Compound  Case  Theory  Result
barium and tantalum co-doped o-HfO₂ (Pbcn), dopant contents 3.12% Ba and 6.25% Ta of cation sites  relaxed lattice parameters and positions (zero stress), one Hf₂₉Ta₂BaO₆₄ SQS, no configurational averaging  r2SCAN+rVV10  effective coordination number of Ta 5.9; mean bond length of Ta 2.016 Å; effective coordination number of Hf 5.8; mean bond length of Hf 2.081 Å; effective coordination number of Ba 6.7; mean bond length of Ba 2.533 Å
monoclinic P21/c HfO₂ co-doped with Ca (3.12%) and Ta (6.25%) on the cation sublattice  relaxed lattice parameters and positions (zero stress), one Hf₂₉Ta₂CaO₆₄ SQS, no configurational averaging  r2SCAN+rVV10  effective coordination number of Ta 6.7; mean bond length of Ta 2.046 Å; effective coordination number of Hf 6.7; mean bond length of Hf 2.125 Å; effective coordination number of Ca 6.8; mean bond length of Ca 2.282 Å